crystal; space group; case; method; remark; result
monoclinic hafnium oxide; P21/c; defect pair of a fluorine dopant on an oxygen site and a lutetium dopant on a hafnium site (F_O–Lu_Hf), lowest-energy configuration for each charge state; r²SCAN; not checked against measurements; "V_rel (q = -1, E_F = VBM) 7.7 Å³; ΔV_rel (q = -1, E_F = E_C) 6.9 Å³"
CH3 adsorbed on Ir(111) precovered with 7.8 Cl per nm²; -; 1.03 nm² cell; rev-vdW-DF2; "this method missed its lab check on clean surfaces; the layer rearranges into a higher form than its reference, and a lower one may exist; the search may have missed a lower arrangement of the layer"; "adsorbate binding energy (negative = attractive) -1.74 eV; weakening of adsorption relative to the clean surface (positive if weaker) 0.48 eV"
normal spinel magnesium aluminate; -; gold dopant on an aluminum site (Au_Al); HSE; this charge state isn't settled; "minimum Au–O interatomic distance in charge state -1 2.14 Å; displacement of Au from the lattice site in charge state -1 0.00 Å; minimum Au–O interatomic distance in charge state -2 2.10 Å; displacement of Au from the lattice site in charge state -2 0.74 Å; minimum Au–O interatomic distance in charge state -4 2.54 Å; displacement of Au from the lattice site in charge state -4 0.68 Å"
non-crystalline Ga-Zn oxide of metal composition Ga:Zn = 2:1; -; "O atom (bonded to 3 Ga; 3.04 Å from the defect) at an O vacancy (charge +2; the missing O was bonded to 3 Ga; nearest metals Ga at 2.0 Å, Ga at 2.5 Å, Ga at 3.1 Å, Ga at 3.5 Å and Ga at 3.5 Å)"; LAK on r2SCAN geometries; "such values missed their lab check; a learned potential made the glass"; ¹⁷O C_Q 5.88 MHz
TaH2(CH3)Cl2 + H2 → TaH3Cl2 + CH4 (gas-phase protonolysis); -; -; PW6B95-D3(BJ)//ωB97X-D3(BJ); the same calculation in ωB97M-V missed its lab check on transition metals' reaction enthalpies; ΔH_r(T = 298 K) -16.1 kJ/mol
single Co adatom on the Ta(110) surface alloy with 25 at.% Mn in the outermost layer; -; -; r2SCAN+rVV10; "this method missed its lab check on metal adatoms; the adatom is partly embedded, or the surface buckles under it; functionals disagree on its spin; the clean slab's structure differs between functionals; the added element's arrangement is assumed"; adsorption energy relative to the free atom (negative = bound) -4.725 eV
monoanion [Cr(C2O4)2(H2O)2]⁻ in water solution; -; "octahedral, quartet, ligand bound by 4 carboxyl O; ligand, in any protonation state: oxalate"; B3LYP-D4/C-PCM with no outer waters; a structure keeps a stray imaginary mode; max. harmonic vib. freq. 3802 1/cm
CHCOH on η2-CuAl(001) with mixed Al/Cu termination (cell axes ordered b < c < a); -; -; r2SCAN+rVV10//rev-vdW-DF2; the same calculation in rev-vdW-DF2 missed its lab check; "adsorbate binding energy (negative = attractive) -2.65 eV; formation energy (gas-phase references: CH4, H2O, H2) 3.34 eV"